Computed values

When Ta-for-W substitution in amorphous Ta₄₀W₃₅Si₂₅ (avg. over sites) is calculated with r²SCAN (remark: not checked against measurements; a learned potential made the glass; only 2 sites gave a value; sites were chosen for an easy hop of the host's atom), the dopant–vacancy pair binding energy, adjacent W vacancy, positive if attractive is -0.03 eV, the migration barrier into a neighboring W vacancy is 1.28 eV and the vacancy-assisted diffusion activation energy measured from the W self-diffusion value (difference of migration barriers, less the binding to the vacancy) is -0.25 eV. When Zn on W's site in amorphous WSi2 (mean over sites) is calculated with PBEsol on r²SCAN geometries (remark: not checked against measurements; a learned potential made the glass; some hops differ from the host atom's; only 2 sites gave a value; sites were chosen for an easy hop of the host's atom), the dopant–vacancy pair binding energy, adjacent W vacancy, positive if attractive is 0.09 eV and the vacancy-assisted diffusion activation energy measured from the W self-diffusion value (difference of migration barriers, less the binding to the vacancy) is -1.46 eV. When Bi on W's site in amorphous W64B20N16 (mean over sites) is calculated with PBEsol on r²SCAN geometries (remark: not checked against measurements; a learned potential made the glass; only 1 site gave a value; sites were chosen for an easy hop of the host's atom), the dopant–vacancy pair binding energy, adjacent W vacancy, positive if attractive is 1.40 eV.